Q: What does hybrid DFT (HSE06) give for C₁₁H₉ClN₄OS₂ in P1̄?
A: The calculated least direct gap is 3.68 eV and the calculated band gap with spin-orbit coupling is 3.66 eV.

Task: estimate the hybrid DFT (HSE06) result for Fr₂LiPd₃F₁₂ in R3̄m.
Answer: calculated least direct gap 2.29 eV

Q: What does hybrid DFT (HSE06) give for CaSnF4 in P4/mmm?
A: The calculated least direct gap is 5.04 eV, the calculated band gap with spin-orbit coupling is 4.51 eV and the calculated least direct gap with spin-orbit coupling is 5.01 eV.

Task: estimate the hybrid DFT (HSE06) result for TlV₅S₈ in Cm.
Answer: calculated least direct gap 1.48 eV and calculated band gap with spin-orbit coupling 1.40 eV

Q: What does hybrid DFT (HSE06) give for C₇H₇N₅ in P2₁/c?
A: The calculated least direct gap is 3.53 eV and the calculated band gap with spin-orbit coupling is 3.48 eV.

Task: estimate the hybrid DFT (HSE06) result for MgBeSn₂P₄ in I4̄.
Answer: calculated least direct gap 1.94 eV, calculated band gap with spin-orbit coupling 1.84 eV and calculated least direct gap with spin-orbit coupling 1.91 eV

Q: What does hybrid DFT (HSE06) give for Ag₂CuMnF₈ in I4̄m2?
A: The calculated least direct gap is 0.80 eV.

Task: estimate the hybrid DFT (HSE06) result for Fr₂HgCl₂F₂ in I4/mmm.
Answer: calculated least direct gap 4.62 eV, calculated band gap with spin-orbit coupling 3.58 eV and calculated least direct gap with spin-orbit coupling 4.36 eV

Task: estimate the hybrid DFT (HSE06) result for Ca₄P₂Te in I4̄2d.
Answer: calculated least direct gap 2.48 eV, calculated band gap with spin-orbit coupling 2.34 eV and calculated least direct gap with spin-orbit coupling 2.41 eV

Q: What does hybrid DFT (HSE06) give for Rb₂Ni(H₂P₂O₇)₂·2H₂O in P1̄?
A: The calculated least direct gap is 6.27 eV.

Q: What does hybrid DFT (HSE06) give for K2Ag2ThS4 in C2/m?
A: The calculated least direct gap is 2.34 eV, the calculated band gap with spin-orbit coupling is 2.33 eV and the calculated least direct gap with spin-orbit coupling is 2.33 eV.

Task: estimate the GW (G0W0@HSE06) result for CdGa₂SnAs₄ in I4̄2m.
Answer: calculated least direct gap 0.77 eV, quasiparticle weight at valence top 0.76, quasiparticle weight at conduction bottom 0.78, calculated band gap with spin-orbit coupling 0.67 eV and calculated least direct gap with spin-orbit coupling 0.67 eV

Task: estimate the hybrid DFT (HSE06) result for TlNpO₂(CO₃) in P6₃/mmc.
Answer: calculated least direct gap 4.10 eV

Task: estimate the hybrid DFT (HSE06) result for CaAsSe3 in P21/c.
Answer: calculated least direct gap 2.47 eV and calculated band gap with spin-orbit coupling 2.27 eV

Task: estimate the hybrid DFT (HSE06) result for Tl₃PbI₅ in P2₁2₁2₁.
Answer: calculated least direct gap 3.22 eV, calculated band gap with spin-orbit coupling 2.51 eV and calculated least direct gap with spin-orbit coupling 2.51 eV

Q: What does hybrid DFT (HSE06) give for CuCrAsO₆ in P4₂nm?
A: The calculated least direct gap is 1.59 eV.

Q: What does hybrid DFT (HSE06) give for LiMnScF₆ in P3̄1c?
A: The calculated least direct gap is 6.45 eV.

Task: estimate the hybrid DFT (HSE06) result for Np₂H₂SeS in P3̄m1.
Answer: calculated least direct gap 1.36 eV

Q: What does hybrid DFT (HSE06) give for KAgY2Br8 in P2/m?
A: The calculated least direct gap is 3.83 eV and the calculated band gap with spin-orbit coupling is 3.77 eV.

Q: What does hybrid DFT (HSE06) give for YSF in R3̄m?
A: The calculated least direct gap is 4.16 eV and the calculated band gap with spin-orbit coupling is 3.35 eV.

Q: What does r2SCAN+U give for Na₂FeF₅ in C2/c?
A: The calculated least direct gap is 3.64 eV.

Task: estimate the hybrid DFT (HSE06) result for Sr₂RhSbO₆ in P2₁/c.
Answer: calculated least direct gap 2.03 eV, calculated band gap with spin-orbit coupling 2.00 eV and calculated least direct gap with spin-orbit coupling 2.00 eV

Task: estimate the GW (G0W0@r2SCAN) result for Ca₂TiO₄ in Pnma.
Answer: calculated least direct gap 6.92 eV, quasiparticle weight at valence top 0.76 and quasiparticle weight at conduction bottom 0.82

Q: What does DFT (r2SCAN) give for YAuOTe in Cmme?
A: The calculated least direct gap is 0.82 eV and the calculated band gap with spin-orbit coupling is 0.37 eV.

Task: estimate the hybrid DFT (HSE06) result for Na₂TlIrCl₈ in P2/m.
Answer: calculated least direct gap 1.86 eV, calculated band gap with spin-orbit coupling 1.74 eV and calculated least direct gap with spin-orbit coupling 1.80 eV

Task: estimate the hybrid DFT (HSE06) result for K₃AcU₂Te₆ in C2/m.
Answer: calculated least direct gap 1.29 eV

Q: What does hybrid DFT (HSE06) give for La₄MgSi₃O₁₃ in P6₃?
A: The calculated least direct gap is 6.36 eV and the calculated band gap with spin-orbit coupling is 6.36 eV.

Q: What does hybrid DFT (HSE06) give for K₂TiI₂Cl₄ in I4/mmm?
A: The calculated least direct gap is 2.47 eV, the calculated band gap with spin-orbit coupling is 2.28 eV and the calculated least direct gap with spin-orbit coupling is 2.28 eV.

Task: estimate the hybrid DFT (HSE06) result for KPtAtO₆ in P312.
Answer: calculated least direct gap 2.34 eV, calculated band gap with spin-orbit coupling 1.99 eV and calculated least direct gap with spin-orbit coupling 2.10 eV

Q: What does hybrid DFT (HSE06) give for CaHAsO₄ in P2/c?
A: The calculated least direct gap is 5.57 eV and the calculated band gap with spin-orbit coupling is 5.57 eV.

Q: What does hybrid DFT (HSE06) give for NaCuO in I4/mmm?
A: The calculated least direct gap is 2.81 eV and the calculated band gap with spin-orbit coupling is 2.67 eV.

Q: What does hybrid DFT (HSE06) give for Na2MnBr2Cl2 in Cmmm?
A: The calculated least direct gap is 4.58 eV.